Computed values

AuNiP (space group P4/nmm, no. 129); HSE06 hybrid DFT; density of states within about 0.2 eV of the Fermi level 0.493 states/eV per atom